DFT results

compound & symmetry & case & theory & density of electronic states g(E) within roughly 0.2 eV on either side of the Fermi level [states/eV per atom] \\
\hline
MoN₅Ti₃Zr & R3m, no. 160 & (0001)-plane biaxial strain: -2.4%, cell clamped out of plane & RPBE & 0.342 \\